First-principles data

Q: What does HSE06 hybrid DFT give for a Bi_{Mg} center in magnesium carbodiimide (space group R-3m) (on 1 of 8 sublattice sites)?
A: The theoretical maximum gap around the Fermi energy is 3.193 eV and the theoretical E_LUMO − E_HOMO is 0.000 eV.

Q: What does HISS give for ordered HgSn0.5Si0.5As2 (100) (space group I-4) (t_film = 6.0 Å)?
A: The ionization energy is 5.51 eV.

Task: estimate the r2SCAN meta-GGA result for a free-standing 2D crystal of Sn2TiS6.
Answer: ionization energy 7.08 eV

Task: estimate the DD-RSH-CAM result for In substituting for Zn in BeZnI4 (space group I222) (1 in 8).
Answer: theoretical maximum gap around the Fermi energy 2.062 eV, theoretical E_LUMO − E_HOMO 1.916 eV, total magnetic moment per cell 1 μB and largest single-site spin moment (m_max) 0.317 μB